First-principles data

LaPd4Ga8 [I4/mmm] / r2SCAN meta-GGA / Pd quadrupolar coupling magnitude: 58.5 MHz / position of the highest-frequency peak in the palladium NQR spectrum: 17.4 MHz
ordered Mg2In0.5Ga0.5 [C2/m, monoclinic] / r2SCAN meta-GGA / Ga quadrupolar coupling magnitude: 15.2 MHz / position of the highest-frequency peak in the gallium NQR spectrum: 8.68 MHz
CsEuPSe4 [P2_1/m, monoclinic] / r2SCAN+rVV10 / Eu quadrupolar coupling magnitude: 171 MHz / position of the highest-frequency peak in the europium NQR spectrum: 49.7 MHz / Vzz at the P nucleus: 0.58 ×10²¹ V/m² / electric field gradient asymmetry η at the phosphorus nucleus: 0.33
LaPd2Cu [R-3m] / r2SCAN meta-GGA / Pd quadrupolar coupling magnitude: 164 MHz / position of the highest-frequency peak in the palladium NQR spectrum: 49.3 MHz / Vzz at the Cu nucleus: 4.86 ×10²¹ V/m² / electric field gradient asymmetry η at the copper nucleus: 0.00 / Cu quadrupolar coupling magnitude: 25.9 MHz / position of the highest-frequency peak in the copper NQR spectrum: 12.9 MHz
Sr2CuZn2P3 [P6_3/mmc, hexagonal] / r2SCAN meta-GGA / Cu quadrupolar coupling magnitude: 65.8 MHz / position of the highest-frequency peak in the copper NQR spectrum: 32.9 MHz / Vzz at the Zn nucleus: 1.14 ×10²¹ V/m² / electric field gradient asymmetry η at the zinc nucleus: 0.00 / Zn quadrupolar coupling magnitude: 3.35 MHz / position of the highest-frequency peak in the zinc NQR spectrum: 1.01 MHz
CsBaTaS4 [P2_1/m, monoclinic] / r2SCAN+rVV10 / Ba quadrupolar coupling magnitude: 36.8 MHz / position of the highest-frequency peak in the barium NQR spectrum: 20.4 MHz / Vzz at the Ta nucleus: -9.64 ×10²¹ V/m² / electric field gradient asymmetry η at the tantalum nucleus: 0.01 / Ta quadrupolar coupling magnitude: 739 MHz / position of the highest-frequency peak in the tantalum NQR spectrum: 158 MHz
sodium hydrogen phosphoramidate [P6_3, hexagonal] / r2SCAN meta-GGA / N quadrupolar coupling magnitude: 0.032 MHz / position of the highest-frequency peak in the nitrogen NQR spectrum: 0.024 MHz / Vzz at the H nucleus: 2.47 ×10²¹ V/m² / electric field gradient asymmetry η at the hydrogen nucleus: 0.02 / H quadrupolar coupling magnitude: 0.171 MHz / position of the highest-frequency peak in the hydrogen NQR spectrum: 0.129 MHz
NaCa3Sb2H [Immm, orthorhombic] / r2SCAN+rVV10 / Sb quadrupolar coupling magnitude: 36.3 MHz / position of the highest-frequency peak in the antimony NQR spectrum: 10.8 MHz / Vzz at the H nucleus: -0.23 ×10²¹ V/m² / electric field gradient asymmetry η at the hydrogen nucleus: 0.98 / H quadrupolar coupling magnitude: 0.016 MHz / position of the highest-frequency peak in the hydrogen NQR spectrum: 0.016 MHz
BaZnOSe [Cmcm] / r2SCAN meta-GGA / Zn quadrupolar coupling magnitude: 4.27 MHz / position of the highest-frequency peak in the zinc NQR spectrum: 1.14 MHz / Vzz at the O nucleus: 7.10 ×10²¹ V/m² / electric field gradient asymmetry η at the oxygen nucleus: 0.04 / O quadrupolar coupling magnitude: 4.40 MHz / position of the highest-frequency peak in the oxygen NQR spectrum: 1.32 MHz
Sr3CaY3Te8 [R-3m] / r2SCAN+rVV10 / Ca quadrupolar coupling magnitude: 0.071 MHz / position of the highest-frequency peak in the calcium NQR spectrum: 0.015 MHz / Vzz at the Y nucleus: 2.47 ×10²¹ V/m² / electric field gradient asymmetry η at the yttrium nucleus: 0.32
HfZrRhZn [P4mm] / r2SCAN meta-GGA / Zn quadrupolar coupling magnitude: 4.05 MHz / position of the highest-frequency peak in the zinc NQR spectrum: 1.22 MHz
Tl2PbOsO6 [R-3, rhombohedral] / r2SCAN meta-GGA / O quadrupolar coupling magnitude: 1.53 MHz / position of the highest-frequency peak in the oxygen NQR spectrum: 0.433 MHz
CsK2HgF6 [P2_1/c, monoclinic] / r2SCAN meta-GGA / K quadrupolar coupling magnitude: 3.32 MHz / position of the highest-frequency peak in the potassium NQR spectrum: 1.79 MHz
CH10AlFN2O6P2 [Cmcm, orthorhombic] / r2SCAN+rVV10 / Al quadrupolar coupling magnitude: 8.03 MHz / position of the highest-frequency peak in the aluminum NQR spectrum: 2.39 MHz / Vzz at the C nucleus: -0.049 ×10²¹ V/m² / electric field gradient asymmetry η at the carbon nucleus: 0.91 / Vzz at the P nucleus: -2.46 ×10²¹ V/m² / electric field gradient asymmetry η at the phosphorus nucleus: 0.67
BaNi2S3 [P4_12_12, tetragonal] / r2SCAN meta-GGA / Ni quadrupolar coupling magnitude: 38.7 MHz / position of the highest-frequency peak in the nickel NQR spectrum: 20.8 MHz
(N2H6)(AsF3)F2 [Ama2, orthorhombic] / r2SCAN+rVV10 / N quadrupolar coupling magnitude: 4.33 MHz / position of the highest-frequency peak in the nitrogen NQR spectrum: 3.32 MHz
NbMn2Pt [P4/mmm, tetragonal] / r2SCAN meta-GGA / Mn quadrupolar coupling magnitude: 10.6 MHz / position of the highest-frequency peak in the manganese NQR spectrum: 2.83 MHz
CaLaIn6 [P4/mmm, tetragonal] / r2SCAN meta-GGA / La quadrupolar coupling magnitude: 4.21 MHz / position of the highest-frequency peak in the lanthanum NQR spectrum: 0.902 MHz
V6Ga2Al [P-1, triclinic] / r2SCAN meta-GGA / Al quadrupolar coupling magnitude: 6.07 MHz / position of the highest-frequency peak in the aluminum NQR spectrum: 1.63 MHz
TlCdBrCl2 [Cmcm, orthorhombic] / r2SCAN+rVV10 / Br quadrupolar coupling magnitude: 162 MHz / position of the highest-frequency peak in the bromine NQR spectrum: 80.9 MHz / Vzz at the Cl nucleus: 11.9 ×10²¹ V/m² / electric field gradient asymmetry η at the chlorine nucleus: 0.10 / Cl quadrupolar coupling magnitude: 23.6 MHz / position of the highest-frequency peak in the chlorine NQR spectrum: 11.8 MHz
Hf3FeGa3Ge2 [P-62m] / r2SCAN meta-GGA / Ge quadrupolar coupling magnitude: 32.0 MHz / position of the highest-frequency peak in the germanium NQR spectrum: 5.34 MHz
Cu2Au3Zn3 [P-62m, hexagonal] / r2SCAN meta-GGA / Zn quadrupolar coupling magnitude: 16.1 MHz / position of the highest-frequency peak in the zinc NQR spectrum: 4.58 MHz
MgNi2IrC [P4/mmm] / r2SCAN meta-GGA / Ni quadrupolar coupling magnitude: 23.4 MHz / position of the highest-frequency peak in the nickel NQR spectrum: 12.1 MHz / Vzz at the C nucleus: -1.38 ×10²¹ V/m² / electric field gradient asymmetry η at the carbon nucleus: 0.00
ZrCoZn2 [Pmmn, orthorhombic] / r2SCAN meta-GGA / Co quadrupolar coupling magnitude: 37.4 MHz / position of the highest-frequency peak in the cobalt NQR spectrum: 7.19 MHz / Vzz at the Zn nucleus: 5.64 ×10²¹ V/m² / electric field gradient asymmetry η at the zinc nucleus: 0.12 / Zn quadrupolar coupling magnitude: 16.6 MHz / position of the highest-frequency peak in the zinc NQR spectrum: 4.98 MHz